Calculated properties

When a Mn-for-C substitution in 3C-silicon carbide in F$\bar{4}$3m (net charge +1 e, 2 unpaired e⁻, Mn relaxed off-site as in an interstitial-vacancy complex) is calculated with HSE06 (partly with r²SCAN force constants) + T-matrix (remark: not checked against measurements; the defect's scattering is probably a little low; a weak resonance can come from the cell's size; leaves out scattering by the defect's spin or reorientation; from a small supercell, whose images affect the defect strongly), the ν_res for phonon scattering is 4.4 THz.